DFT results

NbWS₄ in P6̄m2, biaxially strained by -1% in the (0001) plane by LAK -> N(E) within ~0.2 eV of E_F 0.407 states/eV per atom
Ge₄Si in Imma, biaxially strained by -1.5% in the (010) plane by DFT-PBE (remark: doubtful: it includes the strain energy of another functional's geometry) -> E(ε) − E(0) 14.85 meV per atom
PbGe₄Si₇ in Cm by GFN1-xTB (tight binding) -> V/N 24 A^3/atom
Co4GeSi3 in R3, at 1.5 GPa by DFT-PBE (remark: without LO-TO splitting) -> highest phonon wavenumber at q = 0 (without LO–TO splitting) 414 cm⁻¹